1. rutile GeO2 [P4_2/mnm], (001) biaxial strain, ε∥ = -1.6%: DFT (PBE) calculated maximum bandgap in the neighbourhood of the Fermi energy 1.783 eV, calculated energy gap between occupied and unoccupied states 1.783 eV [lab value: unstrained GeO2 (rutile, P42/mnm): band gap = 4.6 eV]
2. MoPt2-type VPt2 [Immm], (001) facet, 12.6 Å slab: DFT (PBE) surface energy 2.2 J/m^2
3. cubic CaMg3F8 [Pm-3m]: DFT-LDA (remark: doubtful: the cell and its end members may not have kept one structure) ΔE_mix vs. Fm-3m CaF2 and Fm-3m MgF2 33.12 meV/atom
4. PdNiGaAs [Pmn21]: r2SCAN meta-GGA density of states within about 0.2 eV of the Fermi energy 0.298 states/eV per atom
5. rutile SnO2 [P42/mnm], (001) surface, 8.0 Å film: PBE0@PBE electron affinity (EA) 5.3 eV [lab value: SnO2 (P42/mnm): electron affinity = 4.8 eV]
6. tetragonal SrSnO3 [I4/mcm]: SevenNet-0 (machine-learned potential) heat of formation -2.3 eV per atom
7. monoclinic ordered Ge0.375Sn0.375Si0.25 [Cm]: DFT (PBE) volume per atom 29 Å^3/atom
8. monoclinic Y2C2IBr [Cm], two-dimensional structure, 2-layer-thick film: DFT-LDA density of states within about 0.2 eV of the Fermi energy 0.280 states/eV per atom